Formula; Case; Theory; Remark; Result
amorphous InGaZnO4 (cooled at 3 K/ps); O atom (bonded to 1 In, 2 Ga and 1 Zn at 1.93 to 2.28 Å), defect-free, quenched sample 3; LAK on r2SCAN geometries; "such values missed their lab check; a learned potential made the glass"; ¹⁷O quadrupole coupling C_Q (eQV_zz/h) 3.20 MHz
amorphous In-Ga-Zn oxide (In:Ga:Zn = 4:2:3); O atom (bonded to 2 In and 1 Zn at 1.89 to 2.09 Å), defect-free, quenched sample 2; LAK on r2SCAN geometries; "such values missed their lab check; a learned potential made the glass"; ¹⁷O quadrupole coupling C_Q (eQV_zz/h) 3.77 MHz
amorphous 5:1:6 indium-gallium-zinc oxide; "O atom (bonded to 2 In and 2 Zn; 2.45 Å from the defect) at an O vacancy holding one H (charge -1; as H on metal; the missing O was bonded to 2 In and 2 Zn; nearest metals Zn at 2.0 Å, Zn at 2.1 Å, In at 2.1 Å, In at 2.3 Å and In at 3.7 Å)"; LAK on r2SCAN geometries; "such values missed their lab check; a learned potential made the glass; metals trap two of the electrons, and in HSE06 such forms are almost never as stable as charge +1; includes a lasting rearrangement of the glass"; ¹⁷O quadrupole coupling C_Q (eQV_zz/h) -3.14 MHz
amorphous 1:2:1 indium-gallium-zinc oxide; "O atom (bonded to 2 In and 1 Ga; 2.57 Å from the defect) at an O vacancy holding two H (charge 0; as two H on metals; the missing O was bonded to 1 In, 2 Ga and 1 Zn; nearest metals Ga at 1.8 Å, Ga at 2.1 Å, In at 2.1 Å, Zn at 2.6 Å and Zn at 3.6 Å)"; r2SCAN; "such values missed their lab check; a learned potential made the glass"; "¹⁷O quadrupole coupling C_Q (eQV_zz/h) 5.11 MHz; EFG asymmetry parameter η 0.51"